{"compound": "clean m-HfO2(001)", "system": "surface Hf atom (bonded to 4 O, and to 2 Cl of the adsorbate; 0.8 Å below the adsorbate-free surface's top heavy atom) beside reacted TaCl5 (split into Cl4Ta (on Hf and O) and Cl (on Hf)), adsorbate coverage of 0.95 per nm²", "method": "HSE06 ΔSCF on r²SCAN+rVV10 geometries", "remark": "its lab check passed, but had no case like this; the surface is metastable, as it has a lower form; its calibration, in a metal, may not carry over; other products may be lower; less sure for a transition metal in a compound", "core-level Hf 4f7/2 binding energy (from the vacuum level of the adsorbate-free surface, calibrated to one measured line) [eV]": 22.36}